* ZrTi3Pd12 (space group P4/mmm): r2SCAN+SOC DOS near E_F (about ±0.4 eV) 0.764 states/eV per atom
* orthorhombic ruthenium diboride, platinum at the ruthenium position, on 1 of 8 sublattice sites: r²SCAN DOS near E_F (about ±0.4 eV) 0.310 states/eV per atom